Calculated properties

Compound & Space group & System & Theory & Cell volume per atom [Å³/atom] \\
\hline
InGaAlN3 & P3m1 & -1% biaxial strain in the (11-20) plane & r2SCAN & 12.3 \\